We ran r2SCAN+rVV10 on atomic F adsorbed on fluorinated monoclinic ZrO2(001), with 7.5 bridging F per nm² (surface concentration 0.93E14 cm-2) and found that its d_min(F_ads-Zr_surf) is 1.92 Å.